Compound; Symmetry; Case; Functional; Charge gap of the paramagnetic DMFT solution [eV]; DMFT quasiparticle mass enhancement m*/mb; Sommerfeld coefficient γ per formula unit from DMFT [mJ/(mol K²)]; Maximum persistent local moment μ_loc (one Cartesian component, paramagnetic DMFT) [Bohr magnetons]; Largest instantaneous local magnetic moment along one axis from DMFT [Bohr magnetons]
VMnP; Pnma; double counting: fixed, kelvin: 600; PBEsol+DMFT at 600 K with a fixed double counting, paramagnetic; 0.0; 2.6; 34.2; 1.2; 2.23